DFT results

Cs2SiP2 [Ibam] by diffusion Monte Carlo on cohesion (with LDA's fixed nodes) -> diffusion Monte Carlo cohesive energy 3.20 eV per atom
MgRu [C2] by r²SCAN -> E_f -0.1 eV per atom
CaMg3P4Zn2 [P-3m1], (01-12) slab by r²SCAN -> E_surf 0.6 J m-2
IrO5Ru2 [C2/m] by r²SCAN -> E_f -1.0 eV per atom
CrN2W [Cmcm] by r²SCAN -> E_f -0.6 eV per atom
tetragonal CsN3 by r²SCAN+rVV10 -> magnetic moment per atom 0.0 μB per atom
Be3Si3Th5 [Amm2] by r²SCAN -> shear modulus 64 GPa, E-modulus 156 GPa
Ag3VO4 [P212121] by HSEsol -> calculated band-gap energy 2.9 eV
FeScRuO5 [Pmc21] by r²SCAN+U (remark: the magnetic order is undecided) -> magnetic moment per atom 0.0 μB per atom
AlIr2Mn3 [Fd-3m], (100) slab by r²SCAN -> E_surf 1.9 J m-2
CsGe4Li3 [P-43m] by r²SCAN -> mean atomic volume 33 Å3/atom
Hf2Mo2N [Fd-3m] by r²SCAN -> E_f -0.8 eV per atom
CrF3 [P6_322] by r²SCAN+U+rVV10 -> mean atomic volume 11 Å3/atom
Cu2O5S [Fddd] by r²SCAN+U -> shear modulus 39 GPa, E-modulus 104 GPa
Ag2MgSiTe4 [I-4] by r²SCAN+rVV10 -> volumetric mass density 5.26 g/cc, E_hull (compound itself excluded from the hull) 18 meV/atom, cohesive energy 3.18 eV per atom
O4SSr [I4_1/a] by r²SCAN -> volumetric mass density 3.98 g/cc, cohesive energy 5.07 eV per atom [lab value: O4SSr (phase not stated): density 3.96 g/cm³ (orthorhombic)]